Calculated properties

compound & symmetry & system & functional & remark & result \\
\hline
(100)-oriented LaVNiP₂ surface & No. 119 & d_slab = 7.6 Å & r2SCAN+rVV10 & - & electron affinity 3.88 eV \\
(001)-oriented CaPtH₄ surface & No. 71 & d_slab = 10.2 Å & TM & doubtful: it includes the strain energy of another functional's geometry & surface energy 0.31 J/m² \\
WB₄ & No. 71 & - & DFT (PBEsol) & - & density of states within about 0.4 eV of the Fermi level 0.095 states/eV per atom; shear modulus (Hill average) 258.2 GPa; Young's modulus (Hill average) 603.1 GPa; highest zone-centre vibration of the computed cell 894.6 cm⁻¹; Poisson's ratio (Hill average) 0.168; longitudinal speed of sound in a polycrystal 8.514 km/s \\
Sc6N5 & C2/m & - & DFT (PBEsol) & - & bulk modulus 175 GPa \\
(101̄0)-oriented Ti₃Pd₃Ge₂Si surface & No. 189 & d_slab = 22.6 Å & r2SCAN meta-GGA & - & mean distance to the nearest neighbour 2.537 Å; distance between the film's outermost nuclei 21.22 Å; shortest distance between two atoms 2.407 Å \\
SnGe5Te6 & Cm & Al substituting for Ge (site 4 of 5), 1 in 15 & DFT (PBEsol) & - & substitution energy -0.06 eV \\
Ti₁₀Al₃Sb₃ & No. 189 & tin substituting for antimony, 1 out of 6 & r2SCAN meta-GGA & - & density of states within about 0.4 eV of the Fermi level 0.777 states/eV per atom \\
zinc-blende SiC & - & niobium substituting for silicon, 1 out of 27 & DD-PBE0 & - & theoretical gap between filled and empty levels 0.000 eV \\
InGe₃ & No. 139 & - & r2SCAN-L & - & density of states within about 0.4 eV of the Fermi level 0.522 states/eV per atom \\
Ta4Si3 & I4/mmm & - & DFT (PBEsol) & - & density of states within about 0.4 eV of the Fermi level 0.520 states/eV per atom \\
Mg₂TiO₄ & No. 55 & niobium substituting for titanium, 1 out of 4 & r2SCAN meta-GGA & - & substitution energy 1.90 eV \\
ordered Sr₃Ga₄.₅Al₆.₅Zn & No. 1 & short dopant–dopant distance & r2SCAN meta-GGA & - & shortest distance between the two Zn atoms 2.599 Å \\